1. Pd2Au3Cu [C2/m], neutral Au-on-Pd antisite (site 3 of 3), 36-atom cell, from the pure elements: r²SCAN+SOC (remark: doubtful: it includes the strain energy of another functional's geometry) formation energy 0.14 eV